crystal  system  theory  remark  tilt angle of the tails relative to the surface normal [°]
hydroxylated monoclinic ZrO2(-111), with 4.5 bridging OH per nm²  ordered monolayer of the silanetriol C8H20O3Si (O-H* + R-Si(OH)3 → O-Si(OH)2R* + H2O, R = octyl), 2.25 molecules per nm², 1 per cell  rev-vdW-DF2  this kind of calculation missed its lab check; such tilts were far too large; the silanes aren't cross-linked; protons moved, so the layer isn't quite the equation's product; includes a rearrangement of the surface  66
bare Pt(111)  ordered monolayer of the sulfonic acid C8H18O3S (R-SO3H → RSO3* + ½ H2, R = octyl), 5 molecules per nm², 1 per cell  rev-vdW-DF2  this kind of calculation missed its lab check; such tilts were far too large; includes a rearrangement of the surface  33
bare α-Al2O3(0001)  ordered monolayer of the thiol C18H38S (R-SH → RS* + H*, R = octadecyl, H* on a surface anion), 2.56 molecules per nm², 1 per cell  rev-vdW-DF2  this kind of calculation missed its lab check; such tilts were far too large  63
bare Re(0001) substrate  ordered monolayer of the amine C12H27N (R-NH2 → RNH2*, R = dodecyl), 5.08 molecules per nm², 1 per cell  rev-vdW-DF2  this kind of calculation missed its lab check; such tilts were far too large  30
bare Al(111) substrate  ordered monolayer of the phosphonic acid C10H6F17O3P (R-PO(OH)2 → RPO3H* + ½ H2, R = 1H,1H,2H,2H-perfluorodecyl), 3.63 molecules per nm², 1 per cell  rev-vdW-DF2  this kind of calculation missed its lab check; such tilts were far too large  33
clean rutile GeO2(110)  ordered monolayer of the sulfonic acid C12H26O3S (R-SO3H → RSO3* + H*, R = dodecyl, H* on a surface anion), 2.8 molecules per nm², 1 per cell  rev-vdW-DF2  this kind of calculation missed its lab check; sensitive to the slab's thickness; such tilts were far too large  58
bare W(110)  ordered monolayer of the phosphonic acid C7H9O3P (R-PO(OH)2 → RPO3H* + ½ H2, R = benzyl), 3.54 molecules per nm², 1 per cell  rev-vdW-DF2  this kind of calculation missed its lab check; such tilts were far too large  65
bare Ru(0001) substrate  ordered monolayer of the phosphonic acid C18H39O3P (R-PO(OH)2 → RPO3H* + ½ H2, R = octadecyl), 3.17 molecules per nm², 1 per cell  rev-vdW-DF2  this kind of calculation missed its lab check; such tilts were far too large  58